According to PBEsol on r²SCAN geometries, a single Ge impurity in hydrogenated a-SiC with 42% H (charge 0, mean over cells) (remark: not checked against measurements; the glass is a bond-switching model; an electronic state is unsure) has a migration barrier over 10 Å from the lowest-energy site of 2.98 eV.

At the DD-PBE0 on r²SCAN geometries level, a single Ag impurity in hydrogenated a-SiC with 42% H (charge +1, mean over cells) (remark: not checked against measurements; the glass is a bond-switching model) shows a migration barrier over 10 Å from the lowest-energy site of 0.82 eV.

At the r²SCAN+rVV10 on r²SCAN geometries level, an Ta atom inserted into amorphous SiO2 (charge 0, mean over cells) (remark: not checked against measurements; a learned potential made the glass; a lower path may be missing) shows a migration barrier over 10 Å from the lowest-energy site of 3.68 eV.

According to PBEsol on r²SCAN geometries, an extra Ta atom in OSG (SiCOH) in which one quarter of the bridges are CH2 (charge +1, mean over cells) (remark: not checked against measurements; the glass is a bond-switching model; a saddle is unconfirmed; a lower path may be missing) has a migration barrier over 10 Å from the lowest-energy site of 4.73 eV.

At the HSE06 on r²SCAN geometries level, an Y atom inserted into amorphous Si2N2O (charge +1, mean over cells) (remark: not checked against measurements; a learned potential made the glass; the guest binds to a flaw of the glass in some cells; a lower path may be missing; the glass settles at the lowest site, which raises the barrier) shows a migration barrier over 10 Å from the lowest-energy site of 4.83 eV.

According to HSE06 on r²SCAN geometries, an extra Cu atom in amorphous SiO2 with one OH group to six Si (charge +1, mean over cells) (remark: not checked against measurements; the glass is a bond-switching model) has a migration barrier over 10 Å from the lowest-energy site of 0.80 eV.

According to r2SCAN, an Ca atom inserted into amorphous Zr2Al2O7 (charge +2, mean over cells) (remark: not checked against measurements; a learned potential made the glass; a lower path may be missing) has a migration barrier over 10 Å from the lowest-energy site of 4.27 eV.

At the PBEsol on r²SCAN geometries level, an Co atom inserted into amorphous TiSi2O6 (charge +2, mean over cells) (remark: not checked against measurements; a learned potential made the glass) shows a migration barrier over 10 Å from the lowest-energy site of 1.38 eV.

According to r²SCAN+rVV10 on r²SCAN geometries, an extra Ru atom in amorphous Ge2As3Se5 (charge 0, mean over cells) (remark: not checked against measurements; a learned potential made the glass; the guest binds to a flaw of the glass in some cells; the glass settles at the lowest site, which raises the barrier; a lower path may be missing) has a migration barrier over 10 Å from the lowest-energy site of 2.27 eV.

According to r2SCAN, an extra Ge atom in amorphous Si4O5N2 (charge 0, mean over cells) (remark: not checked against measurements; a learned potential made the glass) has a migration barrier over 10 Å from the lowest-energy site of 3.54 eV.

According to PBEsol on r²SCAN geometries, an Ir atom inserted into amorphous Ga2O3 (charge 0, mean over cells) (remark: not checked against measurements; a learned potential made the glass; charge or spin leaves the guest in some cells) has a migration barrier over 10 Å from the lowest-energy site of 3.21 eV.

At the DD-PBE0 on r²SCAN geometries level, an extra Rh atom in amorphous Hf2Si2O5N2 (charge +1, mean over cells) (remark: not checked against measurements; a learned potential made the glass) shows a migration barrier over 10 Å from the lowest-energy site of 2.04 eV.